Calculations on the (10-10) surface of ZrTa2 in P63/mmc (14.4 Å film) with PBEsol yield a work function Φ of 3.92 eV.

With LDA, we obtain for the (11-20) surface of V4GaGeC2 in P-6m2 (4.4 Å film) a work function Φ of 4.27 eV.

Calculations on a (0 1 0) slab of Nb3TaTi2 in P-1 (thickness t = 10.7 Å) with r2SCAN+D3(BJ)-ATM yield a work function Φ of 3.68 eV.

Calculations on a (0 1 0) slab of PtSbSe in Pmn2_1 (thickness t = 15.5 Å) with HSEsol (remark: doubtful) yield a work function Φ of 4.40 eV.

Calculations on a (111) film of YbSn3 (about 11 Å thick, with In for the outermost Sn) with r²SCAN yield a work function Φ of 3.72 eV.

With LDA, we obtain for a (001) slab of IrRh2 (≈11-Å-thick layer) a work function Φ of 5.39 eV.

With PBEsol, we obtain for a (0 0 1) slab of Ge6TaZr2 in C222 (thickness t = 6.9 Å) a work function Φ of 3.82 eV.

With LDA, we obtain for the (10-10) surface of Mg3RhAl3Si2 in P-62m (17.4 Å film) a work function Φ of 4.11 eV.

Calculations on a (0 1 0) slab of GaIn2N4Sc in Cm (thickness t = 8.0 Å) with PBEsol yield a work function Φ of 4.41 eV.

Calculations on a (1 1 0) slab of CuIn3 in P2_1/m (thickness t = 7.1 Å) with optPBE-vdW yield a work function Φ of 4.06 eV.

With HSE06, we obtain for a (10-10) slab of Ga2Y3Zn in P-3m1 (thickness t = 4.3 Å) a work function Φ of 3.25 eV.

With r²SCAN, we obtain for a (010) slab of CuPdSr3 (with a thickness of about 8 Å, orientation given in the ordered crystal's own axes) a work function Φ of 2.64 eV.

Calculations on the (100) surface of MoP2 in Cmc21 (7.8 Å film) with HISS yield a work function Φ of 4.12 eV.

With r2SCAN+SOC, we obtain for a (0 1 0) slab of Al3Au2Hf2RhZr in Amm2 (thickness t = 17.4 Å) a work function Φ of 3.70 eV.

With HSE06, we obtain for a (10-10) slab of AuCrTe2 in R-3m (thickness t = 3.4 Å) a work function Φ of 5.14 eV.

With r²SCAN, we obtain for a (100) slab of BaCuGe3 (film thickness ~9 Å, plane indexed on the ordered lattice, Pt replacing the outermost Cu atoms) a work function Φ of 3.76 eV.